Simulation summary

B2GP-PLYP-D3(BJ)//ωB97X-D3(BJ) predicts that gaseous AsH2 (name: arsenic dihydride) (remark: not checked against measurements) has a vertical IE of 9.34 eV, a vertical electron affinity EA_v of 1.11 eV, an adiabatic electron affinity (AEA) of 1.13 eV and a first VDE of the corresponding monoanion of 1.11 eV. CCSD(T)//ωB97X-D3(BJ) gives gaseous SO(OH) (name: hydroxooxosulfur) (remark: not checked against measurements) a vertical IE of 9.03 eV, an ionization energy (adiabatic) of 8.74 eV, a vertical electron affinity EA_v of 0.57 eV, an adiabatic electron affinity (AEA) of 1.06 eV and a first VDE of the corresponding monoanion of 1.31 eV.